Simulation summary

r2SCAN meta-GGA predicts that BiScTe3 (R3m) has a ΔHf of -0.83 eV per atom.
anisotropic Eliashberg theory in r²SCAN predicts that N2 Y1 Zr1 (No. 166) has a Tc within anisotropic Migdal-Eliashberg theory at the r2SCAN level of 2.0 K.
r²SCAN+rVV10 gives Cd1 Cu2 Ge1 Se2 Te2 (No. 42) a ΔHf of -0.28 eV per atom.
r²SCAN with independent particles and HSE06's gap, at long wavelengths predicts that Bi2 S2 Se1 (No. 166) has a static birefringence Δn (IPA) of 0.305 and an index of refraction n(λ → ∞) at the independent-particle level of 3.40.
DD-r²SCANH with spin-orbit coupling predicts that CNAS (Ca3Al3NbSi2O14) has a DD-r²SCANH direct–fundamental gap difference Eg,dir − Eg of 0.10 eV.
r²SCAN+rVV10 gives Ca3 Li1 Te4 (No. 221) a magnetic moment of 0.10 μB per atom.
r2SCAN meta-GGA predicts that C3 Nb2 Ti1 (No. 12) has a magnetic moment of 0.00 μB per atom.
optB86b-vdW gives ZrBi2H (R3m) a magnetic moment of 0.00 μB per atom.
r2SCAN meta-GGA gives W2C (Pbcn) a bulk modulus K of 353 GPa.
r2SCAN meta-GGA gives the (010) face of Mo1 Rh2 (No. 62) a work function of 4.86 eV.
isotropic Eliashberg theory in r²SCAN predicts that Hf2 Sc1 Sn1 (No. 63) has an isotropic Migdal–Eliashberg critical temperature of 0.0 K.
r²SCAN+rVV10 predicts that Al3 Fe1 Ho2 (No. 166) (remark: 4f levels left out) has a calculated band gap of 0.00 eV.
phonons at Γ and the response to a field (r²SCAN) predicts that K1 Si1 (No. 142) has a static dielectric constant εs (AMSET input) of 10.4 and a ħω_po of 20 meV.
r²SCANh predicts that Ba1 O3 Sr2 (No. 164) has a calculated minimum vertical gap between the valence and conduction bands of 3.95 eV, a calculated energy gap including spin-orbit interaction of 3.91 eV, a calculated density of 5.42 g/cc and an energy above the lowest-energy combination of other phases of 20 meV/atom.
r2SCAN meta-GGA gives the (110) face of Al1 B1 Cu2 Se4 (No. 82) (remark: perhaps lowered by a distortion) a surface energy σ of 0.76 J/m2.
r²SCAN+U predicts that Cu7V6O19 (P-1) has a maximum phonon frequency ω_max at the Gamma point (no NAC) of 890 cm⁻¹, a fraction of the total IR intensity in the strongest line of 16 %, an IIR of the most intense line of 4806 km/mol per formula unit, a total integrated infrared absorption intensity per unit volume of 89.10 km/mol per Å³ and a position of the strongest IR band of 703 cm⁻¹.